Simulation summary

The band of the Si-N stretch of NH2 bonded to Si (mixed with the motion of the slab's own bonds; one mode per cell) at the reacting site before the step Mo(CO)6 → Mo(CO)5* + CO on β-Si3N4(0001) with surface densities of 6.0 nm⁻² for NH2 and 6.0 nm⁻² for NH (1.5 nm² cell) was studied in PBEsol (remark: not checked against measurements; rough, from few k-points), where its absolute IR intensity A per cell (E ∥ surface, both directions summed) equals 11 km/mol.
Within rev-vdW-DF2, the band of the bend of OH bonded to Si (mixed with the rock of CH3 bonded to Si; Si-O stretch of OH bonded to Si; 2 modes per cell) on α-cristobalite SiO2(101) with 2.4 OSiMe3 and 2.4 OH per nm² (1.6 nm² cell) (remark: not checked against measurements; one of several forms of this termination; less sure, as it couples to atoms that were held) is found to have an infrared band strength per cell for out-of-plane polarisation of 11 km/mol.